Computed values

[r²SCAN] tetragonal CuRb₂F₅ (No. 123): atomic volume = 18.3 A^3/atom
[r²SCAN] orthorhombic AlMoSc (No. 74): atomic volume = 18.0 A^3/atom
[r²SCAN] tetragonal Sc₂Y₂La (No. 127): atomic volume = 31.5 A^3/atom
[r²SCAN] tetragonal Ga₂WNb₂ (No. 127): atomic volume = 16.1 A^3/atom